Calculations on bis(tert-butylimido)bis(dimethylamido)molybdenum adsorbed on amorphous WO3 with 4.1 OH/nm² (model of the native oxide on W) (in-plane cell area 1.46 nm²) with rev-vdW-DF2//r²SCAN+rVV10 (remark: not checked against measurements; one patch of a glass that a learned potential made) yield an adsorption energy for molecular (undissociated) adsorption, negative if favourable of -1.18 eV. With r²SCAN+rVV10, we obtain for PCl3 adsorbed on a-Si3N4 surface bearing 4.3 NH2 groups and 4.3 NH groups per nm² (in-plane cell area 1.16 nm²) (remark: not checked against measurements; one patch of a glass that a learned potential made; the adsorbed molecule has a nearly broken bond; the slab has a lower form) an adsorption energy for molecular (undissociated) adsorption, negative if favourable of -0.88 eV. With rev-vdW-DF2//r²SCAN+rVV10, we obtain for tricarbonyl(trimethylenemethane)ruthenium adsorbed on a full inhibitor layer of butyltrihydroxysilane (bound by Si(nBu)(OH)3 → SiC4H11O3* + H*; 2.8 per nm²) on amorphous SiO2 with a methylated surface, used as a model of SiOCH, having 2.8 Si-CH3 and 1.4 OH per square nanometer (in-plane cell area 1.45 nm²) (remark: not checked against measurements; one patch of a glass that a learned potential made; the slab may have a lower form) an adsorption energy for molecular (undissociated) adsorption, negative if favourable of -0.55 eV. Calculations on NH3 adsorbed on a full inhibitor layer of acetylacetone (enol) (bound by Hacac → C5H7O2* + ½ H2; 2.7 per nm²) on bare Cu(111) (1.48 nm² cell) with RPBE//r²SCAN+rVV10 (remark: r2SCAN+rVV10 missed its lab check on layers' densities and losses; includes a rearrangement of the surface) yield an adsorption energy for molecular (undissociated) adsorption, negative if favourable of 0.15 eV. Calculations on Mo(CO)6 adsorbed on a full inhibitor layer of benzotriazole (bound by benzotriazole → C6H5N3*; 2.0 per nm²), less one molecule per cell, on clean molybdenum (110) surface (in-plane cell area 1.54 nm²) with rev-vdW-DF2//r²SCAN+rVV10 (remark: not checked against measurements; the adsorbed molecule has taken so much charge that it has all but reacted) yield an adsorption energy for molecular (undissociated) adsorption, negative if favourable of -4.81 eV. Calculations on (1-ethyl-1,4-cyclohexadiene)(ethylbenzene)ruthenium adsorbed on Si(100)-(2×1), with one H on each dimer atom (1.18 nm² cell) with optB88-vdW//r²SCAN+rVV10 (remark: not checked against measurements) yield an adsorption energy for molecular (undissociated) adsorption, negative if favourable of -0.86 eV. With optB88-vdW//r²SCAN+rVV10, we obtain for tetrakis(ethylmethylamido)hafnium adsorbed on amorphous HfO2 with 6.7 OH per nm² (1.19 nm² cell) (remark: not checked against measurements; a lower, reacted state exists; crowded by its periodic images; includes a rearrangement of the surface; one patch of a glass that a learned potential made) an adsorption energy for molecular (undissociated) adsorption, negative if favourable of -2.23 eV. With RPBE//r²SCAN+rVV10, we obtain for H2O adsorbed on a full inhibitor layer of hexamethyldisilazane (bound by SiMe3(NHSiMe3) → Si2C6H18N* + ½ H2; 1.9 per nm²) on bare Ru(0001) (1.57 nm² cell) (remark: r2SCAN+rVV10 missed its lab check on layers' densities and losses) an adsorption energy for molecular (undissociated) adsorption, negative if favourable of -0.05 eV. Calculations on bis(cyclopentadienyl)dimethylhafnium adsorbed on model native oxide of Mo: a-MoO3, 4.1 OH nm⁻² (in-plane cell area 1.46 nm²) with HSE06-D3(BJ)//r²SCAN+rVV10 (remark: not checked against measurements; one patch of a glass that a learned potential made) yield an adsorption energy for molecular (undissociated) adsorption, negative if favourable of -0.95 eV. Calculations on bis(cyclopentadienyl)dihydridomolybdenum adsorbed on Cu2O(100) with 5.6×10¹⁴ cm⁻² bridging OH (copper native oxide model) (in-plane cell area 1.43 nm²) with HSE06-D3(BJ)//r²SCAN+rVV10 (remark: not checked against measurements) yield an adsorption energy for molecular (undissociated) adsorption, negative if favourable of -1.18 eV. With optB88-vdW//r²SCAN+rVV10, we obtain for bis(ethylbenzene)molybdenum adsorbed on a full inhibitor layer of acetic acid (bound by AcOH + OH* → C2H3O2* + H2O; 5.4 per nm²) on a-Al2O3 with an OH site density of 7.2 sites/nm² (in-plane cell area 1.11 nm²) (remark: not checked against measurements; one patch of a glass that a learned potential made; the reference layer relaxed to a lower form; the slab has a lower form) an adsorption energy for molecular (undissociated) adsorption, negative if favourable of -1.01 eV. With optB88-vdW//r²SCAN+rVV10, we obtain for MoO2Cl2 adsorbed on a full inhibitor layer of trimethoxy(propyl)silane (bound by Si(nPr)(OMe)3 + H* → SiC5H13O2* + CH4O; 2.0 per nm²), less one molecule per cell, on a-TiO2 with an OH site density of 4.1 sites/nm² (in-plane cell area 1.46 nm²) (remark: not checked against measurements; one patch of a glass that a learned potential made) an adsorption energy for molecular (undissociated) adsorption, negative if favourable of -1.21 eV.